Simulation summary

At the r2SCAN+rVV10 level, Co2PdTe6 in P-31m shows a plasma energy ħω_p of 4.40 eV, a root mean square (RMS) electron velocity on the Fermi surface of 6.27 ×10⁵ m/s, a ρ·λ of 17.4 ×10⁻¹⁶ Ω m², a lowest Drude plasma frequency of 3.57 eV, a ħω_p (max) of 4.76 eV and a ρλ product along the best axis of 14.9 ×10⁻¹⁶ Ω m².